Crystal & Space group & Case & Method & Remark & Result \\
\hline
TaSi$_2$ (tantalum silicide) & #180 & tantalum atoms randomly occupying silicon lattice sites, 5.8 per 100 lattice sites, or 9% of the Si sites & GGA-PBEsol & - & shortest distance from Ta to the nearest Ta 2.64 Å; shortest distance from Ta to the nearest Si 2.55 Å; shortest distance from Si to the nearest Si 2.50 Å \\
clean Si(001)-(2×1) under +1.5% biaxial strain & - & reaction Te (adatom) + Si (top layer) → Te (top layer) + Si (adatom) (an adatom's exchange into the top layer), 2.44 nm² cell & rev-vdW-DF2//r²SCAN+rVV10 & not checked against measurements; a bare dimer is flat rather than buckled in some state; on this stretched face a flat dimer may be lower & reaction energy 0.72 eV; reaction energy (to the product, at the best site found) 0.39 eV \\
amorphous In-Zn oxide (In:Zn = 1:5) & - & O atom (of a hydroxyl; neighbours Zn at 2.06 Å (which has 4 O), Zn at 2.07 Å (4 O), Zn at 2.09 Å (4 O); H at 0.970 Å; 0.97 Å from the defect) at interstitial H (charge +1; as a hydroxyl; nearest metals Zn at 2.4 Å, Zn at 2.5 Å, Zn at 2.5 Å, Zn at 2.6 Å and Zn at 2.7 Å) & r²SCAN & not checked against measurements; a learned potential made the glass; includes a lasting rearrangement of the glass; without the cell's charged background, about 0.2 eV higher per unit of positive charge; with the core hole its sign may differ & initial-state O 1s binding-energy shift (relative to its element's mean in the defect-free film) 1.33 eV; initial-state O 1s binding-energy shift (relative to the same atom without the defect) 1.22 eV \\
gas-phase dissociation Mo(CO)5(PMe3) → Mo(CO)5 + PMe3 & - & - & r²SCAN-D4//ωB97X-D3(BJ) & not checked against measurements & bond dissociation energy at 0 K 1.98 eV \\
stack of Al2O3 on In-terminated InP(001) & - & interface 2, the lower cation-terminated (001) face of InP against Al2O3 & TASK & one small model of the interface; the same calculation in HSE06 missed its lab check & valence band offset (VBM of InP less that of amorphous Al2O3) 0.84 eV; conduction band offset (CBM of amorphous Al2O3 less that of InP) 3.49 eV \\
amorphous SiO$_2$ with 4.1 OH/nm² & - & reaction O-H* + Ru(EtCp)2 → O-Ru(EtCp)* + EtCpH (Ru(EtCp)2 = bis(ethylcyclopentadienyl)ruthenium) at a full inhibitor layer of methanesulfonic acid (bound by MeSO3H + OH* → CH3SO3* + H2O; 3.4 per nm²), less one molecule per cell,, 1.45 nm² cell, gas at 10 Pa & transition-state theory on r²SCAN+rVV10 & not checked against measurements; from a constrained structure, not a true saddle; one patch of a glass that a learned potential made; the slab has a lower form; with estimated vibrations & log10 of the net rate per site in s⁻¹, ignoring competing reactions (150 °C) -28.7; log10 of the net rate per site in s⁻¹, ignoring competing reactions (250 °C) -23.9; log10 of the net rate per site in s⁻¹, ignoring competing reactions (350 °C) -20.6 \\
the reaction cyclo[C(CHC)CCCHCHCH]* → CCHCHCHC(C)CHC* on Ru(10-11) & - & - & r²SCAN+rVV10//rev-vdW-DF2 & not checked against measurements & reaction energy (each species adsorbed separately) -0.47 eV \\
amorphous In-Ga oxide (In:Ga = 3:1) & - & O atom (bonded to 4 In; 2.86 Å from the defect) at interstitial H (charge +1; as a hydroxyl; nearest metals Ga at 2.3 Å, In at 2.6 Å, In at 2.8 Å, In at 3.0 Å and In at 3.0 Å) & r²SCAN & such values missed their lab check; a learned potential made the glass & quadrupole coupling C_Q of ¹⁷O 3.41 MHz; field-gradient asymmetry η 0.56 \\